Simulation summary

Na2KBiF6 in Fm-3m was studied in DFT-r2SCAN (remark: doubtful: it includes the strain energy of another functional's geometry), where its ΔHf equals -2.52 eV/atom. Cs2SBrF6 in Fm-3m was studied in DFT-PBEsol, where its ΔHf equals -1.90 eV/atom. Within rVV10, Hf2S3Te in P3m1 is found to have a ΔHf of -1.25 eV/atom. Na2InAl in F-43m was studied in DFT-PBEsol, where its ΔHf equals 0.00 eV/atom. Tl2NiFeF7 in Imma was studied in PBE+U, where its ΔHf equals -2.37 eV/atom. Within DFT-PBEsol, Zn3AsSb in Pm-3m is found to have a ΔHf of 0.43 eV/atom. YSc2InN4 in I-4m2 was studied in DFT-PBEsol, where its ΔHf equals -1.42 eV/atom. CuScGaO4 in R3m was studied in DFT-PBEsol, where its ΔHf equals -2.10 eV/atom.